Simulation summary

C2Cl4N3P [No. 63], at 0.5 GPa
functional: HSE06+D3
remark: doubtful
electron band mass: 3.85 mₑ

C14H4S12 [P-1], +2.4% biaxial strain in the (010) plane, other dimensions held
functional: DFT-LDA
electron band mass: 2.52 mₑ

GaNaAsH [No. 186]
functional: GGA-PBEsol
electron band mass: 0.08 mₑ

Ba2ZnSeO6 [Fm-3m]
functional: HSE
electron band mass: 0.22 mₑ

Sr2HfPbO6 [R3]
functional: HLE17
electron band mass: 0.53 mₑ

CdAuTlS2 [No. 13]
functional: DFT-LDA
electron band mass: 0.34 mₑ

GaFeRbF6 [No. 149]
functional: LDA+U
electron band mass: 0.57 mₑ

ordered BaIn1.5Ga0.5O4 [No. 143]
functional: LDA+U
electron band mass: 0.29 mₑ

C2As2F12N2Te4 [No. 14], at 3 GPa
functional: r2SCAN+D3(BJ)
electron band mass: 1.26 mₑ

ZrIn2Br6 [No. 148]
functional: rev-vdW-DF2
electron band mass: 1.67 mₑ

CO2 [No. 60]
functional: HSE06+D3
electron band mass: 0.71 mₑ

PbCs2Te2 [No. 72]
functional: PBEsol+D3(BJ)
remark: doubtful
electron band mass: 1.04 mₑ